{"compound": "K2Ga2O2TeS", "space_group": "Pmm2, No. 25", "method": "r2SCAN meta-GGA", "DOS within ~0.2 eV of EF [states/eV per atom]": 0.155}
{"compound": "C6H6BrN", "space_group": "P21/m, No. 11", "system": "at 6 GPa", "method": "HSE06+D3(BJ)", "calculated minimum vertical band gap [eV]": 4.528}
{"compound": "YLuCr2O8", "space_group": "I-4m2, No. 119", "system": "spins alternating (001) planes", "method": "OFR2", "magnetization M [μ_B/atom]": 0.0}
{"compound": "Bi2S2Se", "space_group": "R-3m, No. 166", "method": "optB88-vdW", "calculated band-gap energy [eV]": 0.5}
{"compound": "LiNbRuPb", "space_group": "F-43m, No. 216", "method": "r2SCAN meta-GGA", "direction-averaged hole mass mh (harmonic mean) [m₀]": 0.606, "Hill shear modulus [GPa]": 54.47, "isotropic Young's modulus in the Voigt–Reuss–Hill (VRH) scheme [GPa]": 145.9, "elastic stiffness constant C11 [GPa]": 207.8, "elastic stiffness constant C12 [GPa]": 123.8}
{"compound": "RuCu3Al5", "space_group": "I-4m2, No. 119", "method": "PET-OMat-S (machine-learned potential)", "lowest optical phonon frequency at Γ (imaginary shown as negative) [cm-1]": 93.19}
{"compound": "La2Pt", "space_group": "Pnma, No. 62", "method": "DFT (PBEsol)", "volume per atom [Å3/atom]": 27}
{"compound": "MgAl2P2", "space_group": "P63/mmc, No. 194", "method": "r2SCAN meta-GGA", "lattice constant a [Å]": 3.722, "c-axis lattice parameter [Å]": 16.18, "ρ_calc [g/cm3]": 2.400, "average nearest-neighbour interatomic distance [Å]": 2.465}
{"compound": "CdHg4Se3STe", "space_group": "C2221", "system": "+2% biaxial strain in the (010) plane", "method": "r2SCAN meta-GGA", "lattice constant a [Å]": 6.346, "b [Å]": 29.81, "c-axis lattice parameter [Å]": 6.346, "ρ_calc [g/cm3]": 7.255, "average nearest-neighbour interatomic distance [Å]": 2.646, "smallest first-neighbour distance of tellurium [Å]": 2.817}
{"compound": "LaPdSb2", "space_group": "P4/nmm, No. 129", "system": "on the lattice of UPdSb2", "method": "HSE12", "DOS within ~0.4 eV of EF [states/eV per atom]": 0.450}
{"compound": "YScInN3", "space_group": "Imm2, No. 44", "method": "PET-OMAD-S+D3(BJ) (machine-learned potential)", "remark": "without LO-TO splitting", "highest-frequency Γ mode without LO–TO splitting [cm-1]": 551}
{"compound": "Mg2CuAlSe4", "space_group": "I-42m, No. 121", "method": "PET-OMat-S (machine-learned potential)", "Hill shear modulus [GPa]": 22.06, "isotropic Young's modulus in the Voigt–Reuss–Hill (VRH) scheme [GPa]": 58.22, "elastic stiffness constant C11 [GPa]": 71.92, "elastic stiffness constant C12 [GPa]": 44.08, "elastic stiffness constant C13 [GPa]": 44.27, "elastic stiffness constant C33 [GPa]": 75.10}
{"compound": "Na2La2SbCl5", "space_group": "I4/mmm, No. 139", "method": "HSE06+D3(BJ)", "calculated minimum vertical band gap [eV]": 0.477}
{"compound": "TiMo7", "space_group": "P4/mmm, No. 123", "method": "r2SCAN meta-GGA", "DOS within ~0.2 eV of EF [states/eV per atom]": 0.495}
{"compound": "ordered In0.875Ga0.125Se0.5S0.5", "space_group": "P3m1, No. 156", "system": "+1.5% uniaxial strain along [0001], other dimensions held", "method": "HSE06+D3", "average nearest-neighbour interatomic distance [Å]": 2.559, "smallest first-neighbour distance of indium [Å]": 2.525, "longest In–X distance (X = first-shell neighbor) [Å]": 2.800}
{"compound": "C6H8B2O4", "space_group": "P-1, No. 2", "method": "rVV10", "formation enthalpy [eV atom⁻¹]": -0.8}